DFT-PBE run on β-FeB [Pnma, No. 62] finished: magnetic moment = 0.6 μB/atom [expt.: saturation moment per atom 0.56 μB (extrapolated to 0 K)]
DFT-PBE run on L11 NiCu (11-20) surface, 5.0 Å thick film finished: magnetic moment = 0.2 μB/atom
DFT-r2SCAN run on Ni [Fm-3m], (111) surface, 10.2 Å film finished: magnetic moment = 0.8 μB/atom
WC run on TiRuO4, (010) thin film, ~13 Å thick ({110} of the parent tetragonal lattice), outermost O replaced by Se finished: magnetic moment = 0.1 μB/atom
DFT-PBEsol run on FeCo3 [Fm-3m, No. 225] finished: magnetic moment = 1.9 μB/atom
DFT-PBE run on Ni3Pd, (111) thin film, around 8 angstroms thick, outermost nickel swapped out for copper (remark: doubtful) finished: magnetic moment = 0.2 μB/atom
DFT-PBEsol run on LiFeO2 (001) surface [I41/amd, No. 141], 8.1 Å thick film finished: magnetic moment = 0.9 μB/atom
optB88-vdW run on FeRu (001) surface [Fd-3m, No. 227], 5.5 Å thick film (remark: not the ground state) finished: magnetic moment = 1.3 μB/atom
DFT-PBEsol run on LaFeO3 [R-3c, No. 167] finished: magnetic moment = 0.6 μB/atom [expt.: LaFeO3 (orthorhombic perovskite, Pnma): saturation moment per atom 0.0088 μB (single crystal, in a saturating field, weak ferromagnetic moment of canted antiferromagnet, bulk)]
DFT-PBE run on TaW, (100) film, about 8 Å thick, with V for the outermost Ta finished: magnetic moment = 0.3 μB/atom
DFT (LDA) run on TaFe [Pm-3m] finished: magnetic moment = 0.5 μB/atom
DFT-PBEsol run on FeCoPt2 (110) surface [Pmmm, No. 47], 8.8 Å thick film finished: magnetic moment = 1.4 μB/atom
DFT-PBE run on TiWNi2 (110) surface [P4/mmm, No. 123], 3.7 Å thick film finished: magnetic moment = 0.0 μB/atom
HSEsol run on CoS2 [Pa-3], (001) surface, 5.4 Å film finished: magnetic moment = 0.3 μB/atom
DFT-r2SCAN run on RuCoNiAl (110) surface [F-43m, No. 216], 4.1 Å thick film finished: magnetic moment = 0.8 μB/atom
DFT-r2SCAN run on Cr4O4Br3Cl, two-dimensional crystal finished: magnetic moment = 1.0 μB/atom
vdW-DF2 run on rutile VO2 (100) surface [P42/mnm, No. 136], 6.8 Å thick film finished: magnetic moment = 0.3 μB/atom
MS2 run on MnNiTe2 [P-3m1], (10-10) surface, 6.9 Å film (remark: doubtful) finished: magnetic moment = 0.8 μB/atom
DFT-PBE run on MgCuO2 (100) surface [Pmn21, No. 31], 8.3 Å thick film finished: magnetic moment = 0.1 μB/atom
DFT (LDA) run on CoSO [P3m1], sheet, 1 layer finished: magnetic moment = 0.0 μB/atom
DFT-PBE run on Co4Al3Fe [Im-3m, No. 229] finished: magnetic moment = 0.6 μB/atom
LDA+U run on wolframite-type MnMoO4 (001) surface, 9.9 Å thick film (remark: not the ground state) finished: magnetic moment = 0.8 μB/atom
DFT-PBEsol run on MnFe2Ni3 [Pmmm, No. 47] finished: magnetic moment = 1.4 μB/atom
DFT-PBEsol run on CoFe (110) surface [Pm-3m, No. 221], 6.0 Å thick film finished: magnetic moment = 2.2 μB/atom